Within r2SCAN shifted to the HSE06 gap, Li3BS3 (Pnma) is found to have a na(589 nm) of 1.86, a n (E ∥ b, λ = 589 nm) of 2.09 and a nc(589 nm) of 2.05. Within r2SCAN meta-GGA, MnCu4Al (Cmmm) is found to have a modulus of rigidity of 44.9 GPa, a Young's modulus (Y) of 122 GPa, a Poisson ratio of 0.36, a ρ_calc of 7.52 g/cm3, a bulk modulus B of 141 GPa and a Ranganathan–Ostoja-Starzewski anisotropy index of 23. Within r2SCAN meta-GGA, Rh3Ir2Pd (P4/mmm) is found to have a mean Bader atomic volume of rhodium of 13.5 Å3, a mean Bader atomic volume of iridium of 14.7 Å3 and a mean Bader atomic volume of palladium of 14.6 Å3. Sr2Rh4PtB4 (Fmmm) was studied in r2SCAN meta-GGA, where its mean Bader atomic volume of strontium equals 16.6 Å3, its mean Bader atomic volume of rhodium equals 16.9 Å3, its mean Bader atomic volume of platinum equals 21.4 Å3 and its mean Bader atomic volume of boron equals 9.0 Å3. fluorcaphite (SrCa4(PO4)3F) was studied in r2SCAN shifted to the HSE06 gap, where its static refractive index n(0) equals 1.65, its ion-clamped dielectric constant equals 2.72, its 589 nm refractive index equals 1.66, its birefringence Δn at long wavelengths equals 0.002, its birefringence Δn at 589 nm equals 0.002 and its Abbe coefficient equals 75. BaY2PtO5 (P4/mbm) was studied in r2SCAN + spin-orbit coupling, where its bandgap (r2SCAN, SOC included) equals 2.92 eV. Within r2SCAN meta-GGA, ScZr2FeCu2Al3 (Amm2) is found to have a largest on-site spin moment (sphere-integrated) of 2.07 μB. Within r2SCAN meta-GGA, Ca2Pd2AgAu5 (P4/mbm) is found to have an absorptive part of the interband relative permittivity at 0.5 eV of 97, an absorptive part of the interband relative permittivity at 0.75 eV of 48, an absorptive part of the interband relative permittivity at 1 eV of 31, an absorptive part of the interband relative permittivity at 1.25 eV of 18, an absorptive part of the interband relative permittivity at 1.5 eV of 13 and an absorptive part of the interband relative permittivity at 2 eV of 9.7. Ti5Si (P-62m) was studied in r2SCAN meta-GGA (remark: metallic, and in good metals electrons carry most of the heat), where its B/G ratio equals 2.25, its longitudinal speed of sound equals 6.74 km/s, its transverse acoustic velocity equals 3.56 km/s, its mean sound velocity vm equals 3.98 km/s, its θD equals 469 K and its minimum lattice thermal conductivity equals 1.2 W m-1 K-1. Within r2SCAN+U, langbeinite-type K2Ni2(SO4)3 is found to have a B/G ratio of 1.66, a longitudinal speed of sound of 6.00 km/s, a transverse acoustic velocity of 3.46 km/s, a mean sound velocity vm of 3.85 km/s, a θD of 492 K and a minimum lattice thermal conductivity of 1.3 W m-1 K-1. TlAg2GaF6 (R-3) was studied in r2SCAN meta-GGA, where its heat of formation equals -2.04 eV per atom. Cs3MnBr5 (I4/mcm) was studied in r2SCAN+U+rVV10, where its Mn local moment equals 4.40 μB. Ta6NbW5 (Immm) was studied in r2SCAN meta-GGA, where its V/N equals 17.0 Å³/atom. SrCO3 (C2/m) was studied in r2SCAN meta-GGA, where its heat of formation equals -2.42 eV per atom. When SrCO3 (Pnma) is measured, the formation enthalpy is -1220.1 kJ/mol (298 K). ZrO2 (Pnma) was studied in r2SCAN meta-GGA, where its heat of formation equals -3.72 eV per atom. Measurements on ZrO2 (α, monoclinic, P21/c) find a formation enthalpy of -263.04 kcal/mol (single crystal, 298.15 K). Within r2SCAN meta-GGA, Mn2Co2NiRhAl2 (P-4m2) is found to have a ρλ along the worst axis of 18.5 ×10⁻¹⁶ Ω m² and a spin polarization P of the electric current of 86 %.